Simulation summary

Q: What does r2SCAN+rVV10 give for the reaction In (adatom) + Al (top layer) → In (top layer) + Al (adatom) (incorporation of an adatom) on clean AlAs(110) (1.36 nm² cell)?
A: The mean length of the In atom's bonds to the host (as an adatom) is 3.06 Å and the mean length of the In atom's bonds to the host (in the top layer) is 2.60 Å.

Task: estimate the r2SCAN+rVV10 result for the reaction In (adatom) + Ga (top layer) → In (top layer) + Ga (adatom) (incorporation of an adatom) on clean GaN(10-10) surface (A = 1.32 nm² per surface cell) (remark: includes a rearrangement of the surface).
Answer: mean length of the In atom's bonds to the host (as an adatom) 2.62 Å

Q: What does r2SCAN+rVV10 give for a neutral In atom on Si's site in H-covered Si(001)-2×1, strained by +3.0% in its plane (A = 2.51 nm² per surface cell)?
A: The mean length of the In atom's bonds to the host (in the top atomic layer) is 2.66 Å, the mean length of the In atom's bonds to the host (in the second atomic layer) is 2.61 Å, the mean length of the In atom's bonds to the host (in the third atomic layer (between the dimer rows)) is 2.58 Å, the mean length of the In atom's bonds to the host (in the third atomic layer (under a dimer row)) is 2.57 Å, the mean length of the In atom's bonds to the host (in the fourth atomic layer (between the dimer rows)) is 2.57 Å and the mean length of the In atom's bonds to the host (in the fourth atomic layer (under a dimer row)) is 2.54 Å.